{"compound": "MoNbS2Se2", "space_group": "P3m1", "system": "neutral S vacancy (next to 3 Mo), 24-atom cell, from the pure elements", "method": "r²SCAN+D3(BJ)-ATM", "formation enthalpy [eV]": 3.6}
{"compound": "hexagonal diamond Si(0001) slab", "space_group": "No. 194", "system": "H-terminated 19.1 Å slab", "method": "HSE06", "E_vac − E_VBM [eV]": 4.9}